DFT results

| Crystal | Case | Theory | Remark | Activation barrier from the adsorbed reactant [eV] |
|---|---|---|---|---|
| the reaction cyclo[CCHCHCHCHCH]* → cyclo[CCCHCHCHCH]* + H* on Ru(0001) | - | rev-vdW-DF2 | this method missed its lab check | 1.08 |
| reaction Mo(CH2CHCH2)Cp(CO)2* → MoCp(CO)2* + CH2CHCH2* on Mo(110) precovered with 4.6 H per nm² | 1.75 nm² surface supercell | r2SCAN+rVV10//rev-vdW-DF2 | the same calculation in rev-vdW-DF2 missed its lab check on clean surfaces' barriers; a bond is so stretched that an adsorbate may be little more than its pieces; an adsorbed state may be short-lived; only an estimate, as no saddle converged | 0.16 |